Simulation summary

| Crystal | Symmetry | Case | Theory | Remark | Result |
|---|---|---|---|---|---|
| amorphous HfO2 with 6.7×10¹⁴ OH/cm² | - | reaction O-H* + HfCp(NMe2)3 → O-Hf(C5H5)(NMe2)2* + HNMe2 (HfCp(NMe2)3 = (cyclopentadienyl)tris(dimethylamido)hafnium) at a full inhibitor layer of butanethiol (bound by BuSH + OH* → C4H9S* + H2O; 3.3 per nm²), less one molecule per cell,, A = 1.19 nm², P = 10 Pa | transition-state theory on ωB97M-V//r2SCAN+rVV10 | not checked against measurements; an unconfirmed saddle; one patch of a glass that a learned potential made; with estimated vibrations | Arrhenius E_a of the reaction from the adsorbed state at 250 °C 0.07 eV; log10 of the first-order rate constant for reaction of the adsorbed species, in s⁻¹, at 250 °C 10.9; log10 of the reverse rate constant in s⁻¹ at 250 °C 12.3; log10 of the reaction probability per surface collision at 250 °C -0.7 |
| clean monoclinic ZrO2(-111) surface | - | etch step CF3I(g) → CF3 (on 1 O and 1 Zr) + I (on 2 Zr) (CF3I breaking its C-I bond), 1.33 nm² surface cell | rev-vdW-DF2//r2SCAN+rVV10 | not checked against measurements | E_act (adsorbed reactants → TS) 1.76 eV; barrier height relative to the separated reactants 1.18 eV; reverse barrier height 3.72 eV; overall energy barrier (largest rise from any state to a later one) 1.76 eV |
| Al3Os2 | I4/mmm | Os self-interstitial | DFT (r2SCAN) | this method missed its lab check on diffusion in compounds; its lowest form is Os on Al's site plus Al interstitial; a lower path may exist; uses lower magnetic states in which it wasn't relaxed | migration barrier along the c axis relative to the lowest metastable state on the path 0.51 eV; energy of the saddle point for c-axis diffusion above the unreconstructed defect configuration 0.62 eV |
| O-site N dopant in low-density a-InGaZnO4 (4.75 g/cc) | - | O site with Ga–O = 1.81 Å and In–O = 2.05, 2.21 Å before defect formation, E_F = E_CBM, chemical potentials from ½N2 and ½O2 | DD-PBE0 | a learned potential made the glass; not checked against measurements, and a related check on crystals missed; a single hole may be bound too weakly; one site in one model; may include the glass's own relaxation | formation energy at charge 0 4.50 eV |